Simulation summary

Co2GeNSr [Cmcm], (112) surface plane, Co termination above Ge
functional: r²SCAN
workfunction: 3.4 eV

CaNb3O8 [Cm], (100) surface, ending in half a plane of Ca over O
functional: r²SCAN
workfunction: 2.6 eV

Bi3PdO7 [C2221], (111) surface, ending in O over Pd
functional: r²SCAN
workfunction: 4.9 eV

AsBiLa3O [P21/m], (100) surface plane, La termination above As
functional: r²SCAN+rVV10
workfunction: 2.5 eV

S3Ta2 [P21/m], (10-2) surface plane, S termination above Ta (out of TaS) and S
functional: r²SCAN
workfunction: 4.9 eV

Cr3Si4 [I4/mmm], (001) surface plane, Si termination above Cr
functional: r²SCAN
workfunction: 4.5 eV

IrMg2Sr [Cmcm], (100) surface plane, IrMg2Sr termination above IrMg2Sr
functional: r²SCAN
workfunction: 3.2 eV

BaFeLa2S5 [I4/mcm], (101) surface plane, a half-occupied layer of S termination above La
functional: r²SCAN
workfunction: 4.5 eV